DFT results

Sb$_{2}$Se$_{3}$ (antimony(III) selenide) (Pnma), nanosheet, 2 layers
functional: HSE06@PBE
theoretical smallest direct gap: 1.343 eV
experiment: bulk Sb2Se3 (orthorhombic, Pnma): smallest direct gap = 1.17 eV (298 K)